WC run on anti-Ruddlesden–Popper Ca4As2O(100) surface, 11.2 Å film finished: VBM depth below vacuum = 2.38 eV
GGA-PBEsol run on In4GaAs4Sb [R3m], (11-20) surface, 8.6 Å film finished: VBM depth below vacuum = 4.84 eV